Computed values

r²SCAN gives Mn3Al2Si4 [Cmcm, No. 63] a mean atomic volume of 13 Å3/atom.
r²SCAN predicts that MnNi2Al3 [P4/mmm] has a mean atomic volume of 12 Å3/atom.
GGA-PBEsol gives Sc2Nb4Zn [I4/mmm, No. 139] a mean atomic volume of 18 Å3/atom.
DFT-LDA gives Ti2V2W3Zn [P4/mmm, No. 123] a mean atomic volume of 14 Å3/atom.